When the etch step (*O)SiF3 + Cl(g) → *O• + SiClF3(g) (Cl• breaking the last Si-O back bond, from the Si side; once the site has reacted with 1 HF) on α-quartz SiO2(0001) with 9.7 F per nm² (1.44 nm² cell) is calculated with transition-state theory on HSE06-D3(BJ)//r²SCAN+rVV10 (remark: this method missed its lab check on barriers; semilocal DFT tends to lower or remove radicals' barriers; without the halogen atom's spin-orbit coupling), the log10 of the rate per vacant site in s⁻¹ for barrier crossing from the gas phase, 1 Torr and 25 °C is -20.5, the log10 of the rate per vacant site in s⁻¹ for barrier crossing from the gas phase, 1 Torr and 250 °C is -9.9 and the log10 of the rate per vacant site in s⁻¹ for barrier crossing from the gas phase, 1 Torr and 600 °C is -4.2.